Within r²SCAN, yttrium scandium telluride (YSc2Te) (Pnma) is found to have a ρ_calc of 4.73 g/cm3, a decomposition energy (negative if stable) of 211 meV/atom, a crystal binding energy relative to isolated atoms of 4.18 eV per atom and a DOS at E_F of 0.66 per eV per atom.
magnesium iron aluminum oxide (Mg8FeAl15O32) (R-3m) was studied in r²SCAN, where its ρ_calc equals 3.64 g/cm3, its decomposition energy (negative if stable) equals 8 meV/atom and its crystal binding energy relative to isolated atoms equals 6.09 eV per atom.
tantalum telluride (TaTe5) (Cmcm) was studied in r2SCAN+rVV10, where its ρ_calc equals 7.20 g/cm3, its decomposition energy (negative if stable) equals 67 meV/atom, its crystal binding energy relative to isolated atoms equals 3.66 eV per atom and its DOS at E_F equals 0.48 per eV per atom.
Within r²SCAN, gallium selenide (GaSe2) (Fdd2) is found to have a ρ_calc of 5.06 g/cm3, a decomposition energy (negative if stable) of 171 meV/atom, a crystal binding energy relative to isolated atoms of 3.05 eV per atom and a DOS at E_F of 0.17 per eV per atom.